Crystal	Case	Theory	Remark	Bond dissociation energy at 0 K [eV]
gas-phase dissociation GaCl(OEt) → Ga(OEt) + Cl	-	B2GP-PLYP-D3(BJ)//ωB97X-D3(BJ)	not checked against measurements	2.14
gas-phase dissociation Fe(C4H6) → Fe + 1,3-C4H6	ligand: butadiene	B2GP-PLYP-D3(BJ)//ωB97X-D3(BJ)	not checked against measurements	0.63
gas-phase dissociation HfCp(OMe) → Hf(OMe) + Cp	-	PBE0-D3(BJ)//ωB97X-D3(BJ)	not checked against measurements	4.29
gas-phase dissociation SiCl3(dmae) → SiCl3 + dmae	dmae: 2-dimethylaminoethoxo	r²SCAN-D4//ωB97X-D3(BJ)	not checked against measurements	4.51
the gas-phase dissociation SnMeCl2 → SnCl2 + CH3	-	CCSD(T)//ωB97X-D3(BJ)	not checked against measurements	0.92
gas-phase atomization of MgH to Mg + H	-	PBE0-D3(BJ)//ωB97X-D3(BJ)	not checked against measurements	1.31
the gas-phase dissociation CFCl → CF + Cl	-	r²SCAN-D4//ωB97X-D3(BJ)	not checked against measurements	3.49
loss of SH from Ge(SH)<sub>4</sub> to give Ge(SH)<sub>3</sub> in the gas phase	-	r²SCAN-D4//ωB97X-D3(BJ)	not checked against measurements	2.92
dissociation of COBr<sub>2</sub> into CBr<sub>2</sub> and O in the gas phase	-	PBE0-D3(BJ)//ωB97X-D3(BJ)	not checked against measurements	7.33
dissociation of CF<sub>3</sub>CO into CF<sub>3</sub>C and O in the gas phase	parent molecule: trifluoroacetyl radical	CCSD(T)//ωB97X-D3(BJ)	not checked against measurements	7.96
the gas-phase dissociation TeO2Cl2 → TeOCl2 + O	-	r²SCAN-D4//ωB97X-D3(BJ)	not checked against measurements	2.10
dissociation of WCl<sub>2</sub>Br into WClBr and Cl in the gas phase	-	CCSD(T)//ωB97X-D3(BJ)	not checked against measurements; a ground state's spin is unsure	4.37
the gas-phase dissociation Mo(O)Et → MoEt + O	-	PBE0-D3(BJ)//ωB97X-D3(BJ)	not checked against measurements	5.86
Au(CO)(g) dissociating to Au(g) and CO(g)	-	CCSD(T)//ωB97X-D3(BJ)	not checked against measurements	0.54
the gas-phase dissociation PO2Cl → PO2 + Cl	-	r²SCAN-D4//ωB97X-D3(BJ)	not checked against measurements	3.44
gas-phase dissociation TaCl4(OEt) → TaCl4 + OEt	-	r²SCAN-D4//ωB97X-D3(BJ)	not checked against measurements; a structure keeps a stray imaginary mode	4.03
the gas-phase dissociation NiCl2(NHMe2) → NiCl2 + HNMe2	-	ωB97M-V//ωB97X-D3(BJ)	not checked against measurements	1.42
dissociation of InCl<sub>3</sub> into InCl<sub>2</sub> and Cl in the gas phase	-	B2GP-PLYP-D3(BJ)//ωB97X-D3(BJ)	not checked against measurements	3.59
gas-phase dissociation S(OMe)2 → S(OMe) + OCH3	-	PBE0-D3(BJ)//ωB97X-D3(BJ)	not checked against measurements	2.56
gas-phase dissociation MgH(iPr) → MgH + iPr	-	B2GP-PLYP-D3(BJ)//ωB97X-D3(BJ)	not checked against measurements	2.12
the gas-phase dissociation Si(O)HMe → SiHMe + O	-	ωB97M-V//ωB97X-D3(BJ)	not checked against measurements	6.40
loss of NH<sub>2</sub> from Sn(NH<sub>2</sub>)<sub>4</sub> to give Sn(NH<sub>2</sub>)<sub>3</sub> in the gas phase	-	B2GP-PLYP-D3(BJ)//ωB97X-D3(BJ)	not checked against measurements	3.09
the gas-phase dissociation CoBr → Co + Br	-	CCSD(T)//ωB97X-D3(BJ)	not checked against measurements	3.50
dissociation of GeH<sub>3</sub>(SiH<sub>3</sub>) into GeH<sub>2</sub>(SiH<sub>3</sub>) and H in the gas phase	-	CCSD(T)//ωB97X-D3(BJ)	not checked against measurements	3.49